Computed values

compound & symmetry & case & functional & remark & result \\
\hline
ordered Cd0.6Zn0.4S & R3m, #160 & under uniaxial strain of +2% in the [11-20] direction & Stillinger-Weber (force field) & - & elastic strain energy 2.955 meV per atom; uniaxial tensile stress (negative in compression) 2.119 GPa \\
GaBAsP & R3m, #160 & under uniaxial strain of +1.5% in the [1-100] direction & r2SCAN+rVV10 & - & elastic strain energy 2.180 meV per atom; uniaxial tensile stress (negative in compression) 2.799 GPa \\
ordered Si0.625Ge0.375 & P-43m, #215 & ε_biax = +1.2% in the (111) plane & MACE-MPA-0 (machine-learned potential) & - & elastic strain energy 3.185 meV per atom; average in-plane normal stress (+ tensile, − compressive) 1.947 GPa \\
alpha-quartz SiO2 & P3221 & -0.75% biaxial strain in the (11-20) plane & non-SCC DFTB (tight binding) & - & elastic strain energy 0.340 meV per atom; average in-plane normal stress (+ tensile, − compressive) -0.571 GPa \\
ordered Sn1.5Ge0.5C & I-4m2, #119 & under uniaxial strain of +1% in the [110] direction & PBE+D3(BJ) & - & elastic strain energy 0.542 meV per atom; uniaxial tensile stress (negative in compression) 0.995 GPa \\
LaScTa2O8 & Cm, #8 & under uniaxial strain of -2% in the [100] direction & MACE-MPA-0 (machine-learned potential) & - & elastic strain energy 1.859 meV per atom; uniaxial tensile stress (negative in compression) -2.161 GPa \\
TiSn3O8 & Immm, #71 & under uniaxial strain of -1.5% in the [100] direction & rigid-ion Morse (force field) & - & elastic strain energy 3.023 meV per atom; uniaxial tensile stress (negative in compression) -5.611 GPa \\
GeSb2Te4 & R3m, #160 & ε_biax = -3% in the (0001) plane & rev-vdW-DF2 & - & elastic strain energy 13.47 meV per atom; average in-plane normal stress (+ tensile, − compressive) -2.153 GPa \\
zinc-blende GaN & F-43m, #216 & ε_biax = -0.75% in the (001) plane & PBE+D3(BJ) & doubtful: it includes the strain energy of another functional's geometry & elastic strain energy -0.624 meV per atom \\
Sn6SSe2Te3 & C2/m, #12 & ε_biax = +1% in the (001) plane & DFT (PBEsol) & - & elastic strain energy 1.223 meV per atom; average in-plane normal stress (+ tensile, − compressive) 0.709 GPa \\
ZnSnCSe & I212121 & -1.5% uniaxial strain along [010] & PBEsol+U & - & elastic strain energy 0.868 meV per atom; uniaxial tensile stress (negative in compression) -0.956 GPa \\
ordered InP0.6As0.4 & R3m, #160 & [0001] axis strained by +1.5%, remaining dimensions unchanged & DFT (PBEsol) & - & elastic strain energy 2.036 meV per atom; uniaxial tensile stress (negative in compression) 1.671 GPa \\